r2SCAN gives NaIO<sub>3</sub> (R3c, No. 161) a bulk modulus of 37 GPa.

r2SCAN predicts that Sn<sub>3</sub>Hg<sub>4</sub> (R-3m, No. 166) has a volume of 26.2 Å³ per atom.

r2SCAN+U predicts that FeSn2SbO8 (Immm) has a formation energy of -1.82 eV per atom.

DD-r2SCANH with spin-orbit coupling predicts that Be<sub>2</sub>ZnHgTe<sub>4</sub> (Pmm2, No. 25) has a calculated band gap of 1.92 eV.

r2SCAN+rVV10 gives KSe<sub>3</sub> (C2, No. 5) a calculated Kane energy of the transition across the least direct gap of 0.40 eV.

r2SCAN gives YSi<sub>3</sub>O (P-3m1, No. 164) a density of 3.42 g/cm³, an energy above competing phases of 21 meV/atom and a cohesive energy of 5.59 eV/atom.

r2SCAN predicts that VRhO<sub>4</sub> (I4<sub>1</sub>md, No. 109) has a net magnetic moment of 0.00 μB per atom.

r2SCAN predicts that PbK<sub>4</sub>Ge<sub>3</sub> (P-4b2, No. 117) has a lattice thermal conductivity in its best direction at 300 K by the Boltzmann equation in r2SCAN of 0.27 W/(m K).

Boltzmann equation in r2SCAN+U predicts that zircon-type USiO<sub>4</sub> has a share of the lattice thermal conductivity that is tunnelling between modes at 600 K by the Boltzmann equation in r2SCAN+U of 6.00 %, a ratio of the best direction's lattice thermal conductivity to the worst's at 600 K by the Boltzmann equation in r2SCAN+U of 1.20 and a mean width of the phonons, as a share of their frequency, at 600 K by the Boltzmann equation in r2SCAN+U of 2.10 %.

r2SCAN gives Mn<sub>4</sub>RbO<sub>8</sub> (C2/m, No. 12) a bulk modulus of 53 GPa.

Boltzmann equation in PET-MAD, on a structure that the potential relaxed and DFT didn't gives In<sub>4</sub>MgP<sub>4</sub>Te (R3m, No. 160) (temperature: 300) a share of the lattice thermal conductivity that is tunnelling between modes at 300 K by the Boltzmann equation in a learned potential of 0.53 %, a share of the heat-carrying phonons' scattering that is by four-phonon collisions at 300 K by the Boltzmann equation in a learned potential of 16.7 %, a free path beyond which half of the heat is carried at 300 K by the Boltzmann equation in a learned potential of 224.1 nm, a lattice thermal conductivity along a at 300 K by the Boltzmann equation in a learned potential of 20.73 W/(m K), a lattice thermal conductivity along b at 300 K by the Boltzmann equation in a learned potential of 20.73 W/(m K) and a lattice thermal conductivity along c at 300 K by the Boltzmann equation in a learned potential of 12.84 W/(m K).

AMSET (on r2SCAN's bands) predicts that SrBa<sub>4</sub>O<sub>5</sub> (I4/m, No. 87) (wavelength: 248, thickness: 2000, diameter: 80, bias: 5, gap: HSE06, bands: semilocal) has a mobility of electrons in the photodiode of 25.9 cm²/(V s) and a mobility of holes in the photodiode of 6.5 cm²/(V s).

r2SCAN predicts that NbScCa<sub>2</sub>O<sub>6</sub> (R3, No. 146) has a volume of 12.5 Å³ per atom.

PBEsol gives Sc<sub>7</sub>As<sub>5</sub>Te<sub>2</sub> (R-3m, No. 166) a bulk modulus of 86 GPa.

r2SCAN+rVV10 gives Be3PdTe4 (P-4m2) a shear modulus of 21 GPa and a Young's modulus of 57 GPa.

r2SCAN gives Co<sub>4</sub>Ge<sub>3</sub>Sb<sub>6</sub>Te<sub>3</sub> (R-3, No. 148) a shear modulus of 64 GPa and a Young's modulus of 156 GPa.